First-principles data

| Compound | Space group | Case | Method | Result |
|---|---|---|---|---|
| Ag3VTe4 | Pmn21 | Ta substituting for V, 1 in 4 | r2SCAN | cell parameter a 8.766 Å; b-axis length 7.648 Å; cell length c 7.424 Å; average nearest-neighbor distance at the 4-coordinate dopant site 2.623 Å; relative change in volume per atom 1.153 % |
| Ag2Cu7 | No. 12 | - | MACE-MPA-0 (machine-learned potential) | GH 33.81 GPa; Hill-averaged Young's modulus 92.28 GPa; Hill-averaged Poisson ratio 0.364; polycrystalline P-wave velocity 4.181 km/s; transverse elastic wave velocity in the polycrystal 1.930 km/s; Debye temperature ΘD from the average sound velocity 272.4 K |